Simulation summary

The (1 1 0) surface plane of AuCu2 (space group I4/mmm) (4.3 Å slab) was studied in r²SCAN+SOC, where its work function equals 5.01 eV.
Within GGA-PBEsol, a substitutional cadmium impurity at the bismuth site in Pt5InBi (space group P4/mmm) (site fraction 1/4) is found to have a substitution energy of 0.31 eV.
Within HSE, a neutral sulfur monovacancy in MgCdSTe (space group Pmm2) (32-atom cell, chemical potentials of the pure elements) is found to have a formation energy of 3.59 eV.
Sr2LaTaO6 (space group P21/c) was studied in r²SCAN+D3(BJ), where its calculated widest gap near the Fermi level equals 4.324 eV and its calculated gap between filled and empty levels equals 4.324 eV.
Within HSEsol, Mg3Y3PdAuCu (space group P3) is found to have a density of states within about 0.4 eV of the Fermi level of 0.645 states/eV per atom.
A substitutional scandium impurity at the calcium site in Ca2WO5 (space group C2) (site fraction 1/8) was studied in r²SCAN (remark: doubtful), where its net spin moment of the cell equals 0.333 μB and its largest spin moment on one atom equals 0.079 μB.
Within r²SCAN, a neutral interstitial nitrogen atom in La6RhSb2 (space group P31m) (27-atom host supercell) is found to have a density of states within about 0.4 eV of the Fermi level of 0.993 states/eV per atom.
The (1 0 0) surface plane of Ti2CuH2 (space group I4/mmm) (9.3 Å slab) was studied in OFR2 (remark: doubtful: it includes the strain energy of another functional's geometry), where its surface energy equals 1.94 J/m².
Within r²SCAN, a substitutional gold impurity at the platinum site in Zr4PtCu (space group P4/mmm) (site fraction 1/4) is found to have a lattice constant a of 3.294 Å, a lattice constant c of 10.97 Å, a mean distance from the doped site to its 8 nearest neighbours of 2.920 Å and a change in volume per atom of 0.583 %.
Within HSE06+D3(BJ), a substitutional vanadium impurity at the tin site in 1T-tin disulfide (site fraction 1/9) (remark: doubtful: it includes the strain energy of another functional's geometry) is found to have a substitution energy of -0.30 eV.
Cs2SnCl4Br2 (space group I4/mmm) was studied in r²SCAN (remark: doubtful), where its hole mass (harmonic mean over directions) equals 1.499 m_e.
MgCd4S5 (space group R3m) was studied in EV93, where its electron effective mass equals 0.22 electron masses.
The (1 1 0) surface plane of Au4Cu (space group I4/mmm) (8.1 Å slab) was studied in r²SCAN, where its work function equals 4.99 eV.
Within RS-DDH, a substitutional cadmium impurity at the gallium site (site 4 of 4) in Ga7N2P5 (space group I-4m2) (Cd doping level: 14.3%) (remark: doubtful) is found to have a net spin moment of the cell of 0.000 μB and a largest spin moment on one atom of 0.000 μB.
Within DFT-LDA, a substitutional platinum impurity at the iridium site in Zr2V3Ir (space group R-3m) (Pt doping level: 25%) (remark: doubtful: the average over energy may be far from the value at the Fermi level itself, and can even change the other way) is found to have a density of states within about 0.4 eV of the Fermi level of 0.928 states/eV per atom.
Within mBEEF, Si substituting for Ga (site 3 of 4) in Ga4Al3N5P2 (space group Cm) (1 in 8) (remark: doubtful: it includes the strain energy of another functional's geometry) is found to have a substitution energy of 0.39 eV.
Within r²SCAN, the (1 0 0) surface plane of Y3AsS2 (space group Immm) (5.9 Å slab) is found to have a density of states within about 0.2 eV of the Fermi level of 0.339 states/eV per atom.
A neutral Pd vacancy (next to 2 Au, 8 Pd and 2 Pt) in PtPd6Au (space group P4/mmm) (32-atom cell, from the pure elements) was studied in HSE (remark: doubtful: it includes the strain energy of another functional's geometry), where its formation energy equals 0.99 eV.
Within r²SCAN, a substitutional sulfur impurity at the nitrogen site (site 8 of 8) in Sc5In3N8 (space group P4mm) (S doping level: 12.5%) is found to have a lattice constant a of 3.245 Å, a lattice constant c of 20.15 Å, a mean distance from the doped site to its 6 nearest neighbours of 2.724 Å and a change in volume per atom of 11.77 %.
Zr substituting for La in LaCoH6 (space group R-3m) (1 in 4) was studied in DD-r²SCANH, where its calculated widest gap near the Fermi level equals 1.804 eV and its calculated gap between filled and empty levels equals 0.000 eV.
Mo substituting for Nb in NbPt5Pd2 (space group I4/mmm) (1 in 5) was studied in r²SCAN+D3(BJ), where its substitution energy equals 2.03 eV.
The (001) surface of GeSi3 (space group Pmmn) (21.9 Å film, hydrogen-capped) was studied in r²SCAN (remark: doubtful: the cell's symmetry or starting geometry may have kept it from a lower structure), where its surface energy relative to the bulk and H2 molecules equals 0.624 J/m².
Within vdW-DF2, the (11-20) surface of Rh2Co4Pt (space group R3m) (6.5 Å film) is found to have a magnetic moment of 1.19 μB per atom.
The (11-20) surface of BaNi3 (space group R-3m) (8.1 Å film) was studied in DFT-LDA, where its work function equals 2.51 eV.
A substitutional germanium impurity at the indium site (site 2 of 3) in In3B3P5As (space group P3m1) (site fraction 1/9) was studied in HSE, where its density of states within about 0.4 eV of the Fermi level equals 0.147 states/eV per atom.
AgCu15Al4 (space group P4/mmm) was studied in PET-OMat-S (machine-learned potential), where its formation energy equals -0.13 eV per atom.
Within r²SCAN+rVV10, a substitutional tin impurity at the arsenic site in NaNiAsO4 (space group R-3) (site fraction 1/6) is found to have a net spin moment of the cell of 11 μB and a largest spin moment on one atom of 1.669 μB.
Ni7Ru (space group P-6m2) was studied in MACE-MPA-0 (machine-learned potential), where its formation energy equals 0.07 eV per atom.
Within r²SCAN, a substitutional tungsten impurity at the scandium site in ScHf4Zn5 (space group P4/mmm) (site fraction 1/4) is found to have a substitution energy of 2.14 eV.
Within DFT-LDA, the (1 1 0) surface plane of BaPt2Sb2 (space group C2/m) (14.3 Å slab) is found to have a work function of 3.72 eV.
Mn substituting for Sc in ScNiZn4 (space group Pmma) (1 in 4) was studied in WC, where its density of states within about 0.4 eV of the Fermi level equals 0.481 states/eV per atom, its spin polarisation near the Fermi level equals -6.18 %, its net spin moment of the cell equals 3.782 μB and its largest spin moment on one atom equals 3.983 μB.
Within GGA-PBEsol, the (1 1 0) surface plane of Sc2IrAl (space group P4/mmm) (4.7 Å slab) is found to have a work function of 3.79 eV.